Computed values

HSE06-D3(BJ)//r²SCAN+rVV10 run on OH-covered m-HfO2(-111) (terminal hydroxyls: 2.3 nm⁻², bridging hydroxyls: 2.3 nm⁻²), reaction MoO2Cl2 → MoO2Cl* + Cl* at a full inhibitor layer of butanethiol (bound by BuSH + OH* → C4H9S* + H2O; 3.8 per nm²), 1.31 nm² cell (remark: not checked against measurements; the top may be a constrained point on the way into the layer; the top of the way in, as none of the reaction's own was located) finished: transition-state energy (relative to the separated reactants) = -0.52 eV